crystal	symmetry	functional	calculated energy gap [eV]
Al2Si2S5O	Cm, monoclinic	DFT (PBEsol)	1.84
Rb4KH5	R-3m, rhombohedral	hybrid DFT (HSE06)	3.98